Computed values

Crystal; Symmetry; System; Theory; Density of electronic states g(E) within roughly 0.2 eV on either side of the Fermi level [states/eV per atom]
Sn2Si3C4Ge; P3m1; (11-20) surface, 6.9 Å film; DFT (LDA); 0.195